{"compound": "rhombohedral TlPaBr6 (thallium protactinium bromide)", "space_group": "R-3", "method": "r2SCAN+rVV10", "calculated least direct gap [eV]": 1.98, "calculated band gap with spin-orbit coupling [eV]": 1.81}
{"compound": "C9H9F3N2O3S", "space_group": "P21", "method": "HSE", "calculated least direct gap [eV]": 4.57, "calculated band gap with spin-orbit coupling [eV]": 4.56}
{"compound": "monoclinic La2N2Te", "space_group": "C2/c", "method": "HSE", "calculated least direct gap [eV]": 1.38, "calculated band gap with spin-orbit coupling [eV]": 1.27, "calculated least direct gap with spin-orbit coupling [eV]": 1.37}
{"compound": "orthorhombic Na2YVF8 (sodium yttrium vanadium fluoride)", "space_group": "Cmmm", "method": "HSE", "calculated least direct gap [eV]": 3.71}